Simulation summary

When Pb replacing In (site 1 of 2) in HgIn$_2$Se$_2$Te$_2$ (C2, no. 5) (site fraction 1/10) is calculated with hybrid DFT (HSE06), the maximum spin magnetic moment on a single atom is 0.155 Bohr magnetons.

When the (11$\bar{2}$0) face of Co-Cu-Al compound CoCu$_2$Al$_4$ (R$\bar{3}$m, no. 166) (d$_{slab}$ = 6.9 Å) is calculated with EAM (force field), the surface formation energy is 1.40 J m-2.

When Fe$_3$Nb$_3$SO$_{11}$ (P1, no. 1) (distant dopant pair) is calculated with DFT (r2SCAN) (remark: not the ground state; doubtful: it includes the strain energy of another functional's geometry), the pair interaction energy (negative = attractive) is -0.689 eV.

We ran rVV10 on a neutral Se monovacancy (site 2 of 4) in hafnium zirconium tantalum selenide (HfZr$_2$TaSe$_8$) (C2/m, no. 12) (supercell of 24 atoms) and found that its DOS within ~0.4 eV of E$_F$ is 0.522 states/eV per atom.

We ran HSEsol+SOC on the (100) face of Ti-In compound TiIn$_2$ (Cmmm, no. 65) (d$_{slab}$ = 8.5 Å) (remark: doubtful: it includes the strain energy of another functional's geometry) and found that its surface formation energy is 1.18 J m-2.

When S replacing N (next to 1 Hf, 3 Nb and 2 Zr) in ordered Hf$_{0.5}$Zr$_{0.5}$NbN$_2$ (P$\bar{1}$, no. 2) (site fraction 1/16) is calculated with hybrid DFT (HSE06), the DOS within ~0.4 eV of E$_F$ is 0.172 states/eV per atom.

When Cd replacing B in CsBC$_4$N$_4$ (C2/c, no. 15) (site fraction 1/4) is calculated with DFT-LDA (remark: doubtful: it includes the strain energy of another functional's geometry), the energy of substitution is 5.84 eV.

We ran hybrid DFT (HSE06) on La replacing Sc (next to 8 Mg and 6 Sc) in Ca-Mg-Sc compound CaMg$_5$Sc$_4$ (P4/mmm, no. 123) (site fraction 1/16) and found that its DOS within ~0.4 eV of E$_F$ is 0.752 states/eV per atom.

We ran DFT (PBEsol) on the (10$\bar{1}$0) face of Hf-Zr-Sn compound HfZrSn (P$\bar{6}$2m, no. 189) (d$_{slab}$ = 13.3 Å) and found that its vacuum work function is 3.93 eV.

When a free-standing 2D crystal of VTeSe$_4$ (P$\bar{1}$, no. 2) (number of layers: 2) is calculated with TM, the calculated electronic band gap is 0.00 eV.

When As replacing Sn in Ta-Sn compound Ta$_3$Sn (Pm$\bar{3}$n, no. 223) (site fraction 1/8) is calculated with DFT (r2SCAN), the energy of substitution is -0.50 eV.

When a neutral P monovacancy (site 1 of 2) in Y$_4$P$_3$Se (I4/mmm, no. 139) (supercell of 32 atoms) is calculated with DFT-LDA, the DOS within ~0.4 eV of E$_F$ is 0.270 states/eV per atom.